Simulation summary

As measured, unstrained Ni (Fm-3m) has a saturation moment per atom of 0.6 μB (bulk value). With LAK, we obtain for fcc nickel (+2.4% biaxial strain in the (111) plane) a net magnetic moment of 0.79 μB per atom. With PBE, we obtain for barium tin ruthenium oxide (Ba2SnRuO6) in P4/mmm, no. 123 (remark: doubtful) a net magnetic moment of 0.19 μB per atom.